compound	case	theory	remark	Bader charge of the attacked Si [e]	Bader charge of the leaving O [e]
amorphous phase of Zn<sub>2</sub>SiO<sub>4</sub>	reaction Si-O + NH3 → Si-NH2 + H-O of one molecule with one Si-O bond, bare glass, at a typical 1.63 Å Si–O bond, attacked Si bonded to 4 O, leaving O to 1 Si and 2 Zn at 124° and 129° to the bond	r²SCAN+rVV10	a learned potential made the glass	3.22	-1.48